Calculated properties

The (100) surface of ZrIrAs (Imm2) (6.2 Å film) was studied in mBEEF, where its work function Φ equals 4.33 eV.
A (11-20) slab of Mn4NiAuN2 (P-6m2, #187) (4.2 Å slab) was studied in GGA-PBEsol (remark: doubtful), where its work function Φ equals 4.37 eV.
A 2D form of Pd5SnSe2 was studied in HSE, where its work function Φ equals 5.12 eV.
The (100) surface of YTi2Al4 (I4/mmm) (10.3 Å film) was studied in HISS, where its work function Φ equals 4.49 eV.
A (10-10) slab of Mg3Y3Pt2Al (P-62m, #189) (19.3 Å slab) was studied in rVV10, where its work function Φ equals 3.46 eV.
A (100) slab of Pt4Ag5 (I4/mmm, #139) (8.5 Å slab) was studied in GGA-PBEsol, where its work function Φ equals 4.74 eV.
A 2D form of HfTi2Se6 (P-31m, #162) (2 ML) was studied in GAM, where its work function Φ equals 5.16 eV.
Within r²SCAN, a (10-10) slab of UIrAl (P-62m, #189) (17.7 Å slab) (remark: doubtful) is found to have a work function Φ of 3.11 eV.
A (100) slab of Y2IrSi2 (P4/mbm, #127) (12.9 Å slab) was studied in r²SCAN, where its work function Φ equals 3.35 eV.
A (110) slab of WNi3Zn2 (P4/mmm, #123) (7.5 Å slab) was studied in GGA-PBEsol, where its work function Φ equals 4.73 eV.
Within GGA-PBEsol, a (010) slab of PtCu2Al (C2/m, #12) (8.3 Å slab) is found to have a work function Φ of 4.49 eV.
Within HSE, a (100) slab of CoNbGe2 (P4/nmm, #129) (7.4 Å slab) is found to have a work function Φ of 4.42 eV.